With r2SCAN+rVV10//rev-vdW-DF2, we obtain for CH3CH2I adsorbed on Mo(110) in the presence of 1.7 preadsorbed ethylbenzene molecules per nm² (1.75 nm² cell, PhEt: ethylbenzene) (remark: the same calculation in rev-vdW-DF2 missed its lab check on clean surfaces; the search may have missed a lower arrangement of the layer; the clean surface's cell may differ in width) a change in adsorption energy relative to the clean surface (positive = weaker binding) of 0.16 eV. With r2SCAN+rVV10//rev-vdW-DF2, we obtain for SiHI2 on silicon-terminated tetragonal MoSi2(112) with a pre-existing (CH3)3CN coverage of 2.4 per nm² (surface cell area 1.65 nm²) (remark: the same calculation in rev-vdW-DF2 missed its lab check on clean surfaces; an adsorbed state may be short-lived; the clean surface's cell may differ in width) a change in adsorption energy relative to the clean surface (positive = weaker binding) of 0.41 eV.